At the r²SCAN level, Ti2MoAl5 [P4/mmm] shows an average DOS within approximately ±0.4 eV of the Fermi level of 0.609 states/eV per atom.

According to HSE12, ZnV2O4 [I41/amd] (remark: not the ground state; doubtful: this method may have relaxed the cell to another structure than the given one) has an average DOS within approximately ±0.4 eV of the Fermi level of 0.000 states/eV per atom.

According to HSE06, the point defect Cl(Se) (4-fold site) in Rh4InSe8 [I-4m2] (1/16 substitution) has an average DOS within approximately ±0.4 eV of the Fermi level of 0.370 states/eV per atom.

According to optB88-vdW, A15 Ti3Ir [Pm-3n] has an average DOS within approximately ±0.4 eV of the Fermi level of 1.372 states/eV per atom.